| Formula | Symmetry | Theory | Remark | ω_max(Γ) [1/cm] |
|---|---|---|---|---|
| Ba3Zn2Sb4 | C2/m | HISS | without LO-TO splitting | 194 |
| Mg6HfO8 | Fm-3m | DFT (r2SCAN) | without LO-TO splitting | 698 |
| Sr2TiZrO6 | C2/m | HISS | without LO-TO splitting | 861 |
| CsCl-type MgLa | - | DFT-PBEsol | without LO-TO splitting | 205 |